Simulation summary

1. benzaldehyde adsorbed on diamond(100)-(2×1), with one H on each dimer atom, undissociated, 0.99 molecules/nm²: rev-vdW-DF2//r2SCAN+rVV10 (remark: not checked against measurements) adsorption energy E_ads (negative = exothermic) -0.47 eV
2. Mo(C6H6)2 on α-cristobalite SiO2(101) with 2.4 trimethylsiloxy and 2.4 OH groups per nm², undissociated, 0.61 molecules/nm²: rev-vdW-DF2//r2SCAN+rVV10 (remark: not checked against measurements; one of several forms of this termination) adsorption energy E_ads (negative = exothermic) -0.47 eV
3. Te(SiMe3)2 adsorbed on hydroxylated α-Al2O3(0001), with 15.3 bridging OH per nm², undissociated, 0.73 molecules/nm²: RPBE-D3//r2SCAN+rVV10 (remark: not checked against measurements) adsorption energy E_ads (negative = exothermic) -1.00 eV
4. adsorbed Cl2 on β-Si3N4(0001) with surface densities of 6.0 nm⁻² NH2 and 6.0 nm⁻² NH, undissociated, 0.67 molecules/nm²: r2SCAN+rVV10 (remark: not checked against measurements) adsorption energy E_ads (negative = exothermic) -0.74 eV
5. H2O2 adsorbed on Ir(111): RPBE//rev-vdW-DF2 (remark: the same calculation in rev-vdW-DF2 missed its lab check) E_ads (negative if bound) -0.08 eV, formation energy relative to H2O(g) and H2(g) 3.42 eV
6. Zr(NMe2)4 adsorbed on Si(100)-(2×1), with one H on each dimer atom, coverage 0.85 per nm², intact: RPBE-D3//r2SCAN+rVV10 (remark: not checked against measurements) adsorption energy E_ads (negative = exothermic) -0.64 eV
7. CH3CH2CH2CH3 on the silicon-terminated (021) surface of C49-phase TiSi2 (lattice parameters a < c < b): rev-vdW-DF2 (remark: this method missed its lab check) E_ads (negative if bound) -0.35 eV, formation energy relative to CH4(g) and H2(g) 1.60 eV
8. Nb(NtBu)(NEt2)3 adsorbed on bare Cu(111), undissociated, 0.67 molecules/nm²: r2SCAN+rVV10 (remark: this method missed its lab check) adsorption energy E_ads (negative = exothermic) -1.61 eV
9. NO adsorbed on a bare AlN(10-10) slab, undissociated, 1.08 molecules/nm²: HSE06-D3//r2SCAN+rVV10 (remark: not checked against measurements) adsorption energy E_ads (negative = exothermic) -1.55 eV
10. cyclo-C(CHCH2)CHCHCHCHCH adsorbed on Ru(0001): optB88-vdW//rev-vdW-DF2 (remark: the same calculation in rev-vdW-DF2 missed its lab check) E_ads (negative if bound) -3.39 eV, formation energy relative to CH4(g) and H2(g) 5.40 eV
11. aniline adsorbed on hydroxylated monoclinic HfO2(-111), with 2.3 terminal OH and 2.3 bridging OH per nm², undissociated, 0.76 molecules/nm²: r2SCAN+rVV10 (remark: not checked against measurements) adsorption energy E_ads (negative = exothermic) -1.69 eV
12. HfCl4 adsorbate on hexagonal La2O3(0001) bearing 10.0 OH per nm² from hydroxylation, undissociated, 0.83 molecules/nm²: rev-vdW-DF2//r2SCAN+rVV10 (remark: not checked against measurements; one of several forms of this termination; the surface is metastable, as it has a lower form; a bond of the surface opens) adsorption energy E_ads (negative = exothermic) -3.45 eV
13. atomic Cl on CO-precovered Rh(211) (5.6 CO/nm²), surface cell area 1.07 nm²: rev-vdW-DF2 (remark: this method missed its lab check on clean surfaces) E_ads (negative if bound) -3.44 eV, coverage-induced change in adsorption energy from the clean surface (positive if weaker) 0.44 eV
14. H2 adsorbed on bare Si0.5Ge0.5(100), with buckled dimers (p(2×2)), coverage 0.82 per nm², intact: r2SCAN+rVV10 (remark: this method missed its lab check; one random arrangement of the alloy) adsorption energy E_ads (negative = exothermic) -0.06 eV
15. HBr adsorption on fluorinated β-Ga2O3(010) (2.9 F_t and 8.7 F_br per nm²), undissociated, 0.73 molecules/nm²: RPBE-D3//r2SCAN+rVV10 (remark: not checked against measurements; the surface is metastable, as it has a lower form; at best metastable, as a reacted form is lower in r2SCAN+rVV10) adsorption energy E_ads (negative = exothermic) -0.50 eV
16. NH3 adsorbed on GaN(0001), with three Cl for every four top Ga atoms, coverage 0.95 per nm², intact: RPBE-D3//r2SCAN+rVV10 (remark: not checked against measurements; distant slab atoms move, so it may depend on the cell's size; the slab has an unscreened polarization field; at best metastable, as a reacted form is lower in r2SCAN+rVV10) adsorption energy E_ads (negative = exothermic) -1.13 eV
17. MoO2Cl2 adsorbed on Mo(110) precovered with 7.1 NH per nm², 1.12 nm² cell: r2SCAN+rVV10//rev-vdW-DF2 (remark: the same calculation in rev-vdW-DF2 missed its lab check on clean surfaces; the layer rearranges into a higher form than its reference, and a lower one may exist; an adsorbed state may be short-lived; it may split as it lands; the layer has a lower arrangement that the search missed; the search may have missed a lower arrangement of the layer) E_ads (negative if bound) -4.85 eV, coverage-induced change in adsorption energy from the clean surface (positive if weaker) 0.72 eV
18. HNEt2 adsorbed on bare NiSi(010), in the setting Pnma, whose b is the shortest axis, undissociated, 0.89 molecules/nm²: vdW-DF2 (remark: not checked against measurements; the thin slab distorts; the surface is metastable, as it has a lower form) adsorption energy E_ads (negative = exothermic) -1.02 eV
19. cyclo[C(CH2)CHCHCHCH] adsorbed on Al/Sc-terminated Al3Sc(111) precovered with 12.1 N per nm², surface cell area 1.16 nm²: RPBE//rev-vdW-DF2 (remark: the same calculation in rev-vdW-DF2 missed its lab check on clean surfaces; the surface itself rearranges; the layer rearranges into a lower form than its reference; the layer has a lower arrangement that the search missed; may include a further rebuilding of the surface) E_ads (negative if bound) -1.87 eV, coverage-induced change in adsorption energy from the clean surface (positive if weaker) -0.67 eV
20. InCl3 on hydroxylated wz-ZnO(10-10) (3.0 terminal OH, 3.0 bridging OH, 3.0 H2O per nm²), undissociated, 0.75 molecules/nm²: rev-vdW-DF2//r2SCAN+rVV10 (remark: not checked against measurements; counts from the monomer, though the vapour can be largely dimers; a bond of the surface opens) adsorption energy E_ads (negative = exothermic) -1.76 eV
21. Cr(CO)6/Ge(100) adsorption system, bare p(2×2) substrate with buckled dimers, undissociated, 0.78 molecules/nm²: rev-vdW-DF2//r2SCAN+rVV10 (remark: the same calculation in r2SCAN+rVV10 missed its lab check) adsorption energy E_ads (negative = exothermic) -0.38 eV
22. clean monoclinic ZrO2(-111) substrate after Mo(CO)6 adsorption, undissociated, 0.75 molecules/nm²: rev-vdW-DF2//r2SCAN+rVV10 (remark: not checked against measurements) adsorption energy E_ads (negative = exothermic) -0.99 eV
23. C2H2 on the bare cobalt (0001) surface, undissociated, 1.19 molecules/nm²: RPBE (remark: the same calculation in r2SCAN+rVV10 missed its lab check) adsorption energy E_ads (negative = exothermic) -2.13 eV
24. H2S adsorbed on a bare IrO2(110) slab, undissociated, 0.83 molecules/nm²: vdW-DF2 (remark: the same calculation in r2SCAN+rVV10 missed its lab check; the thin slab distorts; at best metastable, as a reacted form is lower in r2SCAN+rVV10) adsorption energy E_ads (negative = exothermic) -1.63 eV